{"compound": "4H-SiC", "space_group": "P63mc", "system": "defect pair of Ga on the Si site and vanadium on the Si site, at the h site of Si and the k site of Si, spin moment 0 μB in charge state 0 and 1 μB in charge state -1", "method": "HISS", "generalised configuration coordinate offset ΔQ between the 0 and -1 charge states [amu^½ Å]": 0.65, "maximum displacement of any atom between the q = 0 and q = -1 geometries [Å]": 0.07}
{"compound": "alpha-quartz SiO2", "space_group": "P3221", "system": "F in an interstitial position, spin state with total moment 0 μB for defect charge +1 and 1 μB for defect charge 0, metastable form of the defect at charge +1", "method": "HISS", "remark": "the same atoms are lower as another defect", "generalised configuration coordinate offset ΔQ between the +1 and 0 charge states [amu^½ Å]": 6.99, "maximum displacement of any atom between the q = +1 and q = 0 geometries [Å]": 0.90}
{"compound": "HfO2 (hafnium oxide)", "space_group": "Pca21", "system": "Zr on the Hf site, net magnetization 0 μB (q = 0), 1 μB (q = -1)", "method": "DD-r2SCAN", "generalised configuration coordinate offset ΔQ between the 0 and -1 charge states [amu^½ Å]": 1.89, "maximum displacement of any atom between the q = 0 and q = -1 geometries [Å]": 0.18}
{"compound": "InGaZnO4 (indium gallium zinc oxide)", "space_group": "P2/m", "system": "Sn–vacancy defect pair (Sn_Ga–V_Ga), cation-ordered structure, total magnetic moment 2 μB for q = 0 and 1 μB for q = -1", "method": "HSE06 hybrid DFT", "remark": "one charge is never the lowest (negative U); the spin is unsure", "generalised configuration coordinate offset ΔQ between the 0 and -1 charge states [amu^½ Å]": 3.22, "maximum displacement of any atom between the q = 0 and q = -1 geometries [Å]": 0.23}
{"compound": "wurtzite GaN", "space_group": "P63mc", "system": "Ca–P defect pair (Ca_Ga–P_N), spin state with total moment 0 μB for defect charge +1 and 1 μB for defect charge 0, metastable form of the defect at charge +1", "method": "HISS", "remark": "it has rearranged away from the named sites", "generalised configuration coordinate offset ΔQ between the +1 and 0 charge states [amu^½ Å]": 12.80, "maximum displacement of any atom between the q = +1 and q = 0 geometries [Å]": 1.03}